Relaxed structures from a DFT study of interstitial Cl at the 90° Shockley partial in Si (Fd-3m)

They can include metastable forms and reference structures, such as a clean host or a free molecule. Learned potentials proposed many of the starting structures, and made any amorphous part.

The defect in the dipole's cell (ClSi576, charge +1, net moment 1 μB), relaxed in r2SCAN:
577
Lattice="18.8433 -18.9121 -0.0004 21.0148 18.9121 -0.0003 0 0 15.3992" pbc="T T T"
Si 16.478 -12.985 0.025
Si 23.098 -12.987 0.043
Si 18.689 -12.209 0.028
Si 25.27 -12.145 0.042
Si 11.967 -9.808 0.017
Si 25.241 -9.807 0.002
Si 7.478 -6.666 0.039
Si 9.706 -5.795 0.038
Si 31.819 -2.78 0.015
Si 35.406 2.775 0.046
Si 30.939 3.52 0.019
Si 30.823 5.889 0.016
Si 33.032 6.728 0.023
Si 26.271 9.028 0.002
Si 28.502 9.847 0.02
Si 15.186 12.163 -0.001
Si 21.765 12.202 0.021
Si 17.362 12.995 0.009
Si 23.981 12.985 0.035
Si 17.277 15.349 0.035
Si 21.024 -16.153 0.08
Si 16.597 -15.342 0.052
Si 9.692 -3.379 0.061
Si 5.077 -2.756 0.091
Si 31.816 -0.397 0.07
Si 38.046 -0.388 0.098
Si 35.83 0.43 0.092
Si 8.65 2.898 0.127
Si 4.357 3.569 0.091
Si 23.882 15.347 0.068
Si 19.455 16.157 0.051
Si 4.751 -0.399 0.24
Si 2.499 0.4 0.156
Si 9.086 0.619 0.525
Si 11.35 0.629 1.431
Si 15.713 -0.398 1.706
Si 13.136 -3.477 1.827
Si 15.431 -2.745 1.832
Si 17.966 0.394 1.783
Si 18.278 2.741 1.831
Si 24.996 2.708 1.838
Si 11.776 2.911 1.788
Si 27.36 3.392 1.833
Si 13.989 3.599 1.811
Si 15.307 -9.829 1.922
Si 21.953 -9.846 1.927
Si 28.527 -9.784 1.879
Si 17.533 -9.056 1.918
Si 10.823 -9.027 1.945
Si 24.151 -9.035 1.925
Si 30.74 -6.756 1.88
Si 17.546 -6.696 1.886
Si 24.165 -6.69 1.897
Si 32.929 -5.962 1.909
Si 13.081 -5.857 1.877
Si 19.773 -5.916 1.888
Si 26.373 -5.897 1.882
Si 19.855 -3.558 1.862
Si 26.426 -3.55 1.882
Si 32.878 -3.628 1.919
Si 22.08 -2.766 1.873
Si 28.654 -2.841 1.91
Si 22.233 -0.407 1.868
Si 24.441 0.394 1.894
Si 20.517 3.542 1.851
Si 27.375 5.798 1.879
Si 14.057 5.939 1.85
Si 20.638 5.902 1.878
Si 29.623 6.624 1.929
Si 16.263 6.706 1.871
Si 22.875 6.683 1.889
Si 9.694 6.81 1.868
Si 22.909 9.048 1.916
Si 29.619 9.027 1.943
Si 16.287 9.052 1.9
Si 11.909 9.834 1.874
Si 18.486 9.85 1.909
Si 25.143 9.826 1.926
Si 18.452 12.205 1.936
Si 20.652 12.994 1.949
Si 17.716 -16.144 1.991
Si 19.914 -15.353 1.999
Si 13.136 -12.988 1.957
Si 19.8 -12.996 1.962
Si 15.355 -12.195 1.95
Si 21.998 -12.201 1.963
Si 10.826 -6.625 1.952
Si 6.325 -5.898 1.969
Si 6.25 -3.524 2.005
Si 35.024 -2.763 1.959
Si 8.468 -2.655 2.021
Si 34.813 -0.398 2.026
Si 32.056 2.715 1.982
Si 5.45 2.765 2.027
Si 34.26 3.56 1.983
Si 7.576 3.665 2.039
Si 7.516 5.997 1.973
Si 25.117 12.2 1.955
Si 20.55 15.352 1.981
Si 22.749 16.143 1.999
Si 1.436 -0.407 2.078
Si 32.617 0.397 2.075
Si 39.05 0.408 2.055
Si 29.27 -0.584 2.185
Si 5.814 0.417 2.191
Si 8.09 -0.317 2.384
Si 12.361 -0.306 3.425
Si 14.649 0.406 3.608
Si 12.016 -2.649 3.743
Si 31.257 -0.625 3.687
Si 18.994 -0.406 3.738
Si 14.994 2.75 3.729
Si 10.778 3.763 3.737
Si 18.642 -9.847 3.848
Si 14.17 -9.055 3.842
Si 20.855 -9.057 3.847
Si 27.422 -9.049 3.808
Si 14.188 -6.674 3.809
Si 20.872 -6.7 3.816
Si 27.416 -6.73 3.805
Si 29.638 -6.065 3.817
Si 16.437 -5.911 3.806
Si 23.084 -5.9 3.818
Si 29.643 -3.767 3.808
Si 16.523 -3.547 3.769
Si 23.166 -3.547 3.798
Si 31.782 -2.899 3.839
Si 18.775 -2.763 3.783
Si 25.383 -2.757 3.803
Si 25.613 -0.411 3.752
Si 21.217 0.409 3.785
Si 27.861 0.356 3.758
Si 21.605 2.749 3.773
Si 28.381 2.671 3.834
Si 17.217 3.537 3.758
Si 23.887 3.524 3.772
Si 17.329 5.895 3.791
Si 23.986 5.889 3.808
Si 10.785 6.069 3.781
Si 26.25 6.637 3.808
Si 13.004 6.749 3.778
Si 19.546 6.692 3.805
Si 26.27 9.026 3.842
Si 13.005 9.071 3.797
Si 19.58 9.052 3.831
Si 21.798 9.837 3.843
Si 15.2 9.854 3.822
Si 15.165 12.194 3.848
Si 21.022 -16.16 3.932
Si 16.585 -15.352 3.913
Si 16.473 -12.991 3.882
Si 23.092 -12.998 3.894
Si 18.686 -12.207 3.882
Si 25.264 -12.162 3.893
Si 11.933 -9.855 3.869
Si 25.228 -9.829 3.853
Si 7.48 -6.668 3.889
Si 9.706 -5.795 3.889
Si 9.694 -3.38 3.911
Si 5.077 -2.758 3.941
Si 35.392 2.756 3.917
Si 30.735 3.38 3.864
Si 4.355 3.562 3.942
Si 30.726 5.792 3.862
Si 32.96 6.659 3.873
Si 28.503 9.845 3.869
Si 21.765 12.199 3.87
Si 17.35 13 3.862
Si 23.981 12.983 3.883
Si 23.883 15.345 3.918
Si 17.251 15.352 3.893
Si 19.434 16.154 3.909
Si 37.973 -0.4 3.984
Si 2.5 0.395 4.012
Si 35.717 0.397 4.009
Si 8.653 2.899 3.976
Si 4.753 -0.401 4.091
Si 9.092 0.621 4.372
Si 11.352 0.633 5.278
Si 15.704 -0.397 5.568
Si 11.778 2.914 5.638
Si 28.523 -9.796 5.73
Si 30.738 -6.8 5.736
Si 17.547 -6.702 5.734
Si 24.153 -6.703 5.746
Si 13.077 -5.86 5.728
Si 19.778 -5.912 5.736
Si 26.357 -5.935 5.731
Si 19.872 -3.552 5.709
Si 26.415 -3.599 5.721
Si 13.133 -3.479 5.679
Si 28.635 -2.906 5.721
Si 15.427 -2.745 5.686
Si 22.103 -2.746 5.717
Si 28.797 -0.585 5.655
Si 22.331 -0.392 5.682
Si 17.953 0.396 5.654
Si 24.571 0.409 5.677
Si 18.281 2.743 5.683
Si 24.954 2.747 5.721
Si 20.523 3.545 5.703
Si 27.254 3.5 5.743
Si 13.991 3.603 5.66
Si 14.057 5.942 5.7
Si 20.639 5.903 5.728
Si 16.264 6.709 5.715
Si 22.877 6.682 5.738
Si 9.693 6.801 5.718
Si 16.285 9.055 5.741
Si 11.911 9.801 5.73
Si 17.717 -16.15 5.84
Si 19.913 -15.356 5.849
Si 13.084 -13.043 5.801
Si 19.798 -13 5.812
Si 15.315 -12.228 5.796
Si 21.995 -12.205 5.813
Si 15.29 -9.853 5.77
Si 21.949 -9.851 5.776
Si 17.522 -9.067 5.767
Si 10.817 -9.034 5.795
Si 24.143 -9.045 5.774
Si 10.824 -6.629 5.802
Si 32.903 -5.954 5.773
Si 6.326 -5.899 5.818
Si 32.835 -3.612 5.802
Si 34.978 -2.753 5.81
Si 34.462 -0.429 5.85
Si 31.912 2.633 5.801
Si 34.161 3.489 5.815
Si 27.338 5.868 5.761
Si 7.516 5.991 5.823
Si 29.604 6.617 5.789
Si 22.91 9.047 5.764
Si 29.615 9.022 5.795
Si 18.486 9.849 5.758
Si 25.144 9.823 5.773
Si 18.448 12.205 5.784
Si 25.118 12.197 5.801
Si 20.651 12.99 5.798
Si 20.547 15.347 5.827
Si 22.747 16.136 5.847
Si 6.253 -3.526 5.853
Si 8.469 -2.655 5.87
Si 1.432 -0.414 5.926
Si 32.017 0.242 5.856
Si 39.04 0.401 5.898
Si 5.453 2.762 5.875
Si 7.578 3.661 5.889
Si 5.825 0.415 6.036
Si 8.098 -0.317 6.231
Si 12.349 -0.305 7.275
Si 14.631 0.411 7.458
Si 29.638 -3.772 7.647
Si 16.532 -3.545 7.615
Si 23.176 -3.544 7.643
Si 18.789 -2.758 7.628
Si 25.395 -2.757 7.64
Si 12.011 -2.649 7.592
Si 19.044 -0.404 7.578
Si 25.609 -0.404 7.599
Si 27.849 0.339 7.554
Si 21.295 0.405 7.615
Si 14.994 2.754 7.58
Si 21.6 2.754 7.635
Si 17.219 3.544 7.608
Si 10.777 3.761 7.588
Si 17.328 5.901 7.64
Si 10.784 6.067 7.633
Si 13.004 6.742 7.633
Si 16.559 -15.363 7.746
Si 16.46 -13.001 7.722
Si 23.095 -12.997 7.742
Si 18.676 -12.212 7.726
Si 25.266 -12.161 7.742
Si 11.931 -9.861 7.716
Si 18.638 -9.851 7.695
Si 25.228 -9.829 7.702
Si 14.168 -9.057 7.689
Si 20.852 -9.059 7.695
Si 27.424 -9.054 7.66
Si 7.479 -6.667 7.739
Si 14.191 -6.675 7.656
Si 20.873 -6.7 7.665
Si 27.418 -6.738 7.656
Si 29.639 -6.07 7.652
Si 16.442 -5.909 7.653
Si 23.085 -5.899 7.667
Si 9.704 -5.796 7.738
Si 28.361 2.663 7.663
Si 35.355 2.743 7.739
Si 30.717 3.359 7.726
Si 23.863 3.542 7.653
Si 30.719 5.779 7.722
Si 23.976 5.903 7.672
Si 19.548 6.693 7.656
Si 26.229 6.675 7.688
Si 32.951 6.65 7.723
Si 26.261 9.05 7.707
Si 13.006 9.061 7.657
Si 19.581 9.051 7.68
Si 15.202 9.842 7.667
Si 21.801 9.832 7.694
Si 28.5 9.846 7.721
Si 15.166 12.177 7.688
Si 21.768 12.194 7.718
Si 17.344 13.003 7.706
Si 23.985 12.973 7.733
Si 17.243 15.358 7.731
Si 19.425 16.154 7.746
Si 21.031 -16.159 7.775
Si 9.691 -3.381 7.761
Si 31.759 -2.878 7.759
Si 5.08 -2.761 7.788
Si 37.902 -0.405 7.78
Si 2.52 0.397 7.842
Si 35.6 0.375 7.768
Si 8.652 2.897 7.827
Si 4.361 3.563 7.789
Si 23.887 15.337 7.763
Si 4.765 -0.404 7.933
Si 31.219 -0.606 8.032
Si 9.09 0.62 8.226
Si 11.348 0.633 9.133
Si 29.036 -0.621 9.276
Si 15.703 -0.397 9.401
Si 13.133 -3.479 9.524
Si 15.426 -2.745 9.528
Si 22.364 -0.392 9.545
Si 17.952 0.398 9.475
Si 18.28 2.744 9.534
Si 11.777 2.914 9.489
Si 13.99 3.603 9.513
Si 13.105 -13.019 9.648
Si 15.331 -12.212 9.642
Si 15.299 -9.842 9.617
Si 21.952 -9.848 9.623
Si 28.524 -9.792 9.584
Si 17.529 -9.059 9.614
Si 10.818 -9.032 9.643
Si 24.147 -9.041 9.622
Si 30.738 -6.781 9.588
Si 17.552 -6.696 9.582
Si 24.161 -6.698 9.594
Si 10.824 -6.629 9.65
Si 32.924 -5.984 9.623
Si 13.077 -5.859 9.574
Si 19.784 -5.907 9.585
Si 26.366 -5.929 9.579
Si 26.424 -3.593 9.564
Si 19.88 -3.548 9.556
Si 28.641 -2.909 9.551
Si 22.114 -2.743 9.565
Si 24.622 0.401 9.557
Si 24.968 2.743 9.578
Si 20.523 3.546 9.562
Si 27.269 3.491 9.593
Si 14.056 5.942 9.556
Si 20.638 5.904 9.583
Si 27.343 5.862 9.612
Si 29.605 6.622 9.643
Si 16.263 6.71 9.567
Si 22.877 6.682 9.605
Si 9.693 6.804 9.572
Si 22.91 9.047 9.623
Si 29.616 9.025 9.645
Si 16.285 9.056 9.593
Si 11.909 9.815 9.582
Si 18.487 9.849 9.604
Si 25.144 9.822 9.644
Si 18.45 12.203 9.624
Si 20.652 12.991 9.64
Si 17.72 -16.148 9.667
Si 19.915 -15.354 9.686
Si 19.8 -12.997 9.654
Si 21.997 -12.203 9.658
Si 6.325 -5.899 9.669
Si 32.873 -3.657 9.653
Si 6.251 -3.526 9.703
Si 35.004 -2.764 9.668
Si 8.467 -2.656 9.72
Si 1.436 -0.412 9.735
Si 39.049 0.403 9.676
Si 31.974 2.661 9.665
Si 5.452 2.763 9.726
Si 34.2 3.522 9.66
Si 7.577 3.661 9.74
Si 7.516 5.992 9.674
Si 25.118 12.196 9.662
Si 20.55 15.348 9.663
Si 22.749 16.138 9.686
Si 34.632 -0.414 9.762
Si 32.341 0.309 9.866
Si 5.821 0.416 9.886
Si 8.093 -0.318 10.084
Si 12.356 -0.306 11.125
Si 28.111 0.311 11.331
Si 14.643 0.407 11.305
Si 12.014 -2.65 11.441
Si 19.004 -0.405 11.407
Si 25.77 -0.411 11.434
Si 21.234 0.408 11.423
Si 14.992 2.75 11.43
Si 10.777 3.763 11.44
Si 18.649 -9.839 11.543
Si 14.175 -9.048 11.537
Si 20.862 -9.05 11.543
Si 27.428 -9.038 11.513
Si 14.191 -6.67 11.503
Si 20.883 -6.692 11.513
Si 27.427 -6.717 11.51
Si 29.646 -6.031 11.505
Si 16.441 -5.907 11.498
Si 23.097 -5.891 11.515
Si 29.657 -3.723 11.501
Si 16.525 -3.545 11.459
Si 23.188 -3.536 11.489
Si 18.778 -2.76 11.468
Si 25.412 -2.745 11.48
Si 21.61 2.749 11.49
Si 28.436 2.656 11.485
Si 17.214 3.54 11.457
Si 23.895 3.52 11.523
Si 17.327 5.898 11.489
Si 23.988 5.886 11.532
Si 10.785 6.069 11.486
Si 19.544 6.694 11.507
Si 13.002 6.753 11.486
Si 13.004 9.077 11.511
Si 19.579 9.054 11.53
Si 15.206 9.842 11.524
Si 21.796 9.839 11.545
Si 15.178 12.177 11.55
Si 21.022 -16.157 11.622
Si 16.604 -15.339 11.587
Si 16.485 -12.98 11.567
Si 23.094 -12.995 11.59
Si 18.696 -12.198 11.573
Si 25.266 -12.157 11.591
Si 11.939 -9.847 11.564
Si 25.233 -9.823 11.551
Si 7.478 -6.667 11.589
Si 9.705 -5.795 11.587
Si 9.691 -3.38 11.611
Si 31.821 -2.915 11.596
Si 5.077 -2.757 11.637
Si 38.047 -0.395 11.615
Si 35.832 0.424 11.588
Si 35.417 2.771 11.575
Si 30.77 3.397 11.57
Si 4.355 3.564 11.637
Si 30.743 5.804 11.57
Si 26.253 6.629 11.564
Si 32.973 6.67 11.571
Si 26.272 9.021 11.57
Si 28.502 9.846 11.573
Si 21.765 12.201 11.566
Si 17.361 12.992 11.555
Si 23.981 12.984 11.583
Si 17.273 15.342 11.578
Si 23.883 15.346 11.612
Si 19.451 16.151 11.593
Si 2.498 0.396 11.681
Si 8.652 2.899 11.678
Si 4.75 -0.401 11.778
Si 31.443 -0.628 11.886
Si 9.088 0.62 12.077
Si 11.35 0.63 12.981
Si 29.346 -0.573 13.108
Si 15.709 -0.397 13.256
Si 22.284 -0.406 13.329
Si 17.96 0.396 13.331
Si 24.52 0.378 13.291
Si 11.776 2.911 13.339
Si 28.528 -9.782 13.435
Si 17.55 -6.692 13.428
Si 24.174 -6.682 13.444
Si 30.741 -6.746 13.445
Si 13.081 -5.856 13.424
Si 19.777 -5.913 13.43
Si 26.384 -5.886 13.433
Si 19.861 -3.555 13.397
Si 13.135 -3.476 13.375
Si 26.447 -3.537 13.414
Si 22.089 -2.762 13.4
Si 28.677 -2.818 13.408
Si 15.43 -2.745 13.379
Si 18.276 2.743 13.382
Si 20.515 3.544 13.405
Si 13.989 3.6 13.362
Si 14.056 5.94 13.403
Si 20.636 5.904 13.431
Si 16.264 6.704 13.417
Si 22.874 6.685 13.447
Si 9.694 6.811 13.421
Si 16.289 9.048 13.444
Si 11.908 9.842 13.437
Si 17.725 -16.139 13.527
Si 19.92 -15.348 13.541
Si 13.144 -12.98 13.493
Si 19.805 -12.991 13.506
Si 15.361 -12.19 13.489
Si 22.002 -12.196 13.509
Si 15.311 -9.824 13.465
Si 21.958 -9.841 13.474
Si 17.537 -9.052 13.462
Si 10.825 -9.027 13.493
Si 24.156 -9.028 13.47
Si 10.826 -6.624 13.499
Si 32.938 -5.972 13.485
Si 6.323 -5.896 13.518
Si 32.893 -3.641 13.522
Si 35.039 -2.767 13.505
Si 34.881 -0.398 13.531
Si 32.709 0.41 13.524
Si 25.015 2.697 13.451
Si 32.075 2.716 13.476
Si 27.382 3.361 13.488
Si 34.274 3.568 13.495
Si 27.386 5.779 13.486
Si 7.516 5.997 13.524
Si 29.627 6.624 13.495
Si 29.62 9.027 13.494
Si 22.908 9.05 13.469
Si 18.488 9.848 13.457
Si 25.141 9.828 13.485
Si 18.456 12.202 13.481
Si 25.115 12.202 13.507
Si 20.656 12.993 13.495
Si 20.557 15.35 13.52
Si 22.754 16.143 13.542
Si 6.248 -3.523 13.553
Si 8.466 -2.655 13.57
Si 1.455 -0.405 13.607
Si 39.08 0.415 13.561
Si 5.447 2.766 13.575
Si 7.574 3.664 13.589
Si 5.808 0.416 13.735
Si 8.086 -0.317 13.932
Si 12.356 -0.307 14.975
Si 14.643 0.406 15.156
Si 23.078 -3.635 15.342
Si 16.534 -3.537 15.312
Si 25.277 -2.908 15.342
Si 18.789 -2.757 15.322
Si 12.015 -2.651 15.292
Si 25.081 -0.607 15.31
Si 19.031 -0.404 15.263
Cl 27.081 -0.012 15.31
Si 21.273 0.402 15.288
Si 14.992 2.749 15.279
Si 21.604 2.748 15.327
Si 17.214 3.54 15.308
Si 23.875 3.524 15.339
Si 10.776 3.762 15.288
Si 17.327 5.898 15.341
Si 10.784 6.067 15.332
Si 13.002 6.749 15.331
Si 18.634 -9.855 15.395
Si 20.843 -9.078 15.394
Si 14.197 -9.024 15.389
Si 27.437 -9.015 15.36
Si 14.203 -6.652 15.355
Si 20.841 -6.732 15.364
Si 27.447 -6.685 15.358
Si 23.045 -5.963 15.366
Si 29.66 -5.959 15.363
Si 16.452 -5.897 15.351
Si 29.666 -3.63 15.363
Si 29.649 0.393 15.362
Si 28.745 2.653 15.377
Si 23.987 5.889 15.365
Si 26.249 6.638 15.378
Si 19.544 6.694 15.356
Si 13.006 9.072 15.353
Si 19.579 9.053 15.382
Si 15.209 9.832 15.373
Si 21.796 9.84 15.395
